Ag2Ga2Te3S (space group C2); PET-OMAD-S+D3(BJ) (machine-learned potential); formation energy -0.22 eV per atom
Ba2Cu2O3 (space group No. 12); MACE-MPA-0+D3(BJ) (machine-learned potential); formation energy -1.75 eV per atom
Cs2PbBrI3 (space group No. 71), +1.6% biaxial strain in the (001) plane; GGA-PBEsol (remark: without LO-TO splitting); highest zone-center phonon 94 cm⁻¹
HfV2C3 (space group P-3m1); r²SCAN; density of states within about 0.2 eV of the Fermi level 0.359 states/eV per atom; Drude plasma energy (mean over directions) 3.815 eV; Drude plasma energy (in the basal plane) 3.950 eV; Drude plasma energy (along c) 3.529 eV; resistivity times mean free path, ρλ (mean over directions) 15.11 10⁻¹⁶ Ω m²; resistivity times mean free path, ρλ (in the basal plane) 14.00 10⁻¹⁶ Ω m²
CaSb2S4 (space group No. 166); RS-DDH; calculated band gap 1.39 eV
ZrVRu2 (space group P4/mmm); PBEsol+SOC; density of states within about 0.4 eV of the Fermi level 1.224 states/eV per atom; largest spin moment on one atom 0.684 μB; largest orbital moment on one atom, in size 0.012 μB
ordered Rb0.5Na0.5MgAs (space group No. 99); GGA-PBEsol (remark: without LO-TO splitting); highest zone-center phonon 298 cm⁻¹
PtAg (space group No. 194); BLYP; density of states within about 0.2 eV of the Fermi level 0.464 states/eV per atom; mean Fermi velocity 7.803 10⁵ m/s
MgGa2Te4 (space group I-4); GGA-PBEsol; electron effective mass 0.34 electron masses
Ca2TeCl2 (space group No. 164); WC (remark: without LO-TO splitting); highest zone-center phonon 225 cm⁻¹
ordered YHf0.5Ti1.5Ir2 (space group No. 21), +0.8% uniaxial strain along [100]; r2SCAN+SOC; volume 19.8 Å³ per atom
Mg2ZnC3N6 (space group No. 12), at 8 GPa; HSEsol; volume 9.7 Å³ per atom
Sc3Te2Se (space group No. 164); GGA-PBEsol; lowest optical phonon at the zone centre (negative if imaginary) 98.19 cm⁻¹
La3LuAu4O4 (space group I4mm); HSE; volume 19.9 Å³ per atom
ScZrCu2 (space group No. 99); r2SCAN+SOC; volume 17.2 Å³ per atom
Al3As2Sb (space group No. 156); GGA-PBEsol; hole mass (harmonic mean over directions) 0.225 m_e; shear modulus (Hill average) 34.79 GPa; Young's modulus (Hill average) 88.42 GPa; elastic constant C11 116.3 GPa; elastic constant C12 40.14 GPa
Mg3RhGa2 (space group No. 71); MACE-MPA-0 (machine-learned potential) (remark: doubtful: it relaxed to a cell whose proportions differ from the given one's by over 8%; without LO-TO splitting); highest zone-center phonon 271 cm⁻¹
GaCoF6 (space group No. 148); DFT-LDA; magnetic moment 0.50 μB per atom
SrZrAg2Zn2 (space group No. 164); GGA-PBEsol (remark: without LO-TO splitting); highest zone-center phonon 188 cm⁻¹
TaRu2Si (space group No. 123); GGA-PBEsol; elastic Debye temperature 418.7 K
NaBa2TlI6 (space group No. 146); GGA-PBEsol (remark: doubtful); hole mass (harmonic mean over directions) 3.918 m_e
H2Pb2SOI2 (space group No. 8); evGW@r2SCAN; calculated band gap 3.24 eV
In2Ga2AlAs5 (space group I-4m2); r2SCAN+SOC; volume 24.9 Å³ per atom
Pd8Ga (space group No. 139); r²SCAN (remark: without LO-TO splitting); highest zone-center phonon 210 cm⁻¹
NaGaGeO4 (space group I-4); HSE (remark: doubtful: it includes the strain energy of another functional's geometry); formation energy -1.92 eV per atom
ordered AlAs0.5Sb0.5 (space group No. 160), +3% uniaxial strain along [0001]; HSE; calculated smallest direct gap 1.019 eV
In3GaBNP4 (space group No. 8); HSE; calculated band gap 0.71 eV
AuCuIn2Se4 (space group No. 82); SevenNet-l3i5 (machine-learned potential); formation energy -0.36 eV per atom
CrTiSi3C5 (space group P3m1), -1% biaxial strain in the (0001) plane; r²SCAN; strain normal to the (0001) plane 0.494 %
Sc6AlFeO2 (space group No. 225); MACE-MPA-0 (machine-learned potential) (remark: doubtful: the cell and its end members may not have kept one structure); energy of mixing from Sc3AlO and Sc3FeO in the Pm-3m structure 7.018 meV/atom
cubic titanium trialuminide, +0.5% biaxial strain in the (001) plane; PBEsol+DMFT; largest lasting moment of a d shell in the paramagnet 0.177 μB; largest instantaneous moment of a d shell 1.656 μB; mass enhancement of the quasiparticles 1.135
Zr2TiCo6Ge3 (space group No. 71); GGA-PBEsol; energy of mixing from TiCo2Ge and ZrCo2Ge in the Fm-3m structure 6.269 meV/atom; Poisson's ratio (Hill average) 0.330; longitudinal speed of sound in a polycrystal 5.845 km/s; transverse speed of sound in a polycrystal 2.943 km/s; elastic Debye temperature 418.4 K